DFT results

| Compound | Symmetry | System | Theory | Remark | Result |
|---|---|---|---|---|---|
| Ta10PdPt intermetallic | C2/m | - | OFR2 | - | DOS near EF (about ±0.4 eV) 0.873 states/eV per atom |
| Co2Al2SiGe | Imma | - | HSE06 hybrid DFT | - | DOS near EF (about ±0.4 eV) 0.238 states/eV per atom; electron spin polarization in an energy window around EF 10.70 %; highest zone-center phonon frequency of the computed cell 429.7 1/cm; largest atomic spin magnetic moment 0.822 μ_B |
| LaScS2 | P4/mmm | - | r2SCAN+SOC | - | DOS near EF (about ±0.4 eV) 0.644 states/eV per atom; enthalpy of mixing ΔH_mix from the Fm-3m end members ScS and LaS 183.0 meV/atom |
| Sc4PAsSb2 | P2/m | - | HSE06 hybrid DFT | - | DOS near EF (about ±0.4 eV) 0.125 states/eV per atom; G_Hill 49.94 GPa; modulus of elasticity (Hill average) 124.9 GPa; Poisson's ratio (Voigt–Reuss–Hill average) 0.251; longitudinal wave speed cL in a polycrystal 5.509 km s⁻¹; S-wave velocity of the polycrystalline material 3.178 km s⁻¹ |
| copper indium gallium telluride Cu3InGa2Te6 | Cm | - | HSEsol | - | DOS near EF (about ±0.4 eV) 0.059 states/eV per atom; enthalpy of mixing ΔH_mix from the R3m end members CuGaTe2 and CuInTe2 -0.620 meV/atom |
| iron platinum nickel nitride FePtNi2N | P4/mmm | - | r2SCAN meta-GGA | not the ground state | DOS near EF (about ±0.4 eV) 0.756 states/eV per atom; electron spin polarization in an energy window around EF -19.40 %; largest atomic spin magnetic moment 2.966 μ_B |
| Mg3Y6Cu2Ni intermetallic | Cmmm | - | AM05 | - | DOS near EF (about ±0.4 eV) 0.869 states/eV per atom |
| Sc3HfZr2P6 | C2/m | - | AM05 | - | DOS near EF (about ±0.4 eV) 0.364 states/eV per atom |
| Pt5Se6Te4 | P3m1 | at 1 GPa | optB88-vdW | - | DOS near EF (about ±0.4 eV) 0.330 states/eV per atom |
| Y3Zn2CdIn6 intermetallic | C2/m | under uniaxial strain of +2% in the [010] direction | SOGGA11 | - | DOS near EF (about ±0.4 eV) 0.406 states/eV per atom; E_strain 1.634 meV/atom; uniaxial stress (tension positive) 1.519 GPa |
| FeCoB | Ima2 | - | WC | - | DOS near EF (about ±0.4 eV) 0.826 states/eV per atom; electron spin polarization in an energy window around EF -34.11 %; largest atomic spin magnetic moment 2.055 μ_B |
| Sn4S3Se3Te2 | P3m1 | - | rVV10 | - | DOS near EF (about ±0.4 eV) 0.305 states/eV per atom; G_Hill 13.26 GPa; modulus of elasticity (Hill average) 35.24 GPa; C11 73.59 GPa; C12 40.21 GPa; C13 21.49 GPa |